Computed values

- Ga3Pb3Ca2 (#115): PET-MAD-S 1.6 (machine-learned potential) bulk modulus B0 41 GPa
- TaSe2, sheet: DFT (LDA) work function φ 4.89 eV
- SnSi2 (#8): PET-OMat-S (machine-learned potential) E_f 0.15 eV/atom
- Zn3P2 (Ia-3): MACE-MPA-0 (machine-learned potential) E_f -0.18 eV/atom [experiment: Zn3P2 (P42/nmc): formation enthalpy -159.1 kJ/mol (298 K)]